r2SCAN+U+rVV10 gives C8H18N2O12Se2V2 (space group P-1, No. 2) an enthalpy of formation of -0.8 eV per atom.
r²SCAN predicts that Hf3CoC (space group Cmcm, No. 63) has an enthalpy of formation of -0.6 eV per atom.
r²SCAN predicts that Sc10As3P3 (space group P-62m) has an enthalpy of formation of -1.3 eV per atom.
r2SCAN+rVV10 predicts that Ag3OsCl8 (space group C222, No. 21) has an enthalpy of formation of -0.7 eV per atom.
r²SCAN predicts that Fr2TlZrOF5 (space group I4mm, No. 107) has an enthalpy of formation of -3.1 eV per atom.
r²SCAN gives Fe6GaGe (space group P4/mmm, No. 123) an enthalpy of formation of -0.1 eV per atom.
r2SCAN+rVV10 gives SnIrSe4 (space group C2/m, No. 12) an enthalpy of formation of -0.4 eV per atom.
r²SCAN predicts that CaMg5Ga2 (space group Immm, No. 71) has an enthalpy of formation of -0.2 eV per atom.